First-principles data

1. zincblende gallium phosphide, uniaxial strain ∥ [110]: +2%: LDA hole effective mass (harmonic mean over directions) 0.205 m0, energy relative to the unstrained structure 3.413 meV/atom, uniaxial stress σ (positive in tension) 2.718 GPa [experimental value: unstrained GaP (F-43m): hole mass = 0.6 m_e (single value)]
2. hexagonal MoWO4 in No. 187: LDA hole effective mass (harmonic mean over directions) 0.476 m0
3. PbSnSSe in Amm2: r²SCAN+rVV10 hole effective mass (harmonic mean over directions) 0.166 m0
4. β-NaFeO2-type zinc germanium nitride: PBE+D3 hole effective mass (harmonic mean over directions) 0.455 m0
5. trigonal Bi2Ca2Se5 in No. 164: rev-vdW-DF2 hole effective mass (harmonic mean over directions) 0.365 m0
6. tetragonal ZrPCl in No. 115: PBEsol hole effective mass (harmonic mean over directions) 0.915 m0
7. PbAl2HfO6 in R32: LDA hole effective mass (harmonic mean over directions) 1.153 m0
8. monoclinic AlGaIn3N5 in No. 8: PBEsol hole effective mass (harmonic mean over directions) 0.657 m0